Calculated properties

Crystal  System  Theory  Largest displacement of an atom of the sheet [Å]  Net spin moment [μB]
one HF molecule on free-standing graphene with a 16-atom hole (four rings, fused as in pyrene) whose 10 rim atoms are replaced by O  physisorbed configuration  r2SCAN+rVV10  0.02  0.00